Calculated properties

| Formula | Space group | System | Functional | Result |
|---|---|---|---|---|
| HfZrV2Si2 | I4mm | on the lattice of HfZrNb2Si2 | HSE06 | lowest optical phonon at the zone centre (negative if imaginary) 113.5 cm⁻¹ |
| W3Nb3Ge2Si | P-62m, No. 189 | - | HSE06 | elastic constant C33 348.1 GPa; elastic constant C44 144.8 GPa; Poisson's ratio (Hill average) 0.283; longitudinal speed of sound in a polycrystal 5.877 km/s; transverse speed of sound in a polycrystal 3.235 km/s; elastic Debye temperature 429.4 K |